Computed values

We ran PBE+D3(BJ) on Ga₈Te₄Se₃S (P3m1, No. 156) (remark: doubtful: the cell and its end members may not have kept one structure) and found that its enthalpy of mixing ΔH_mix from the P6̄m2 end members Ga₂TeSe and Ga₂TeS is 1.220 meV atom⁻¹.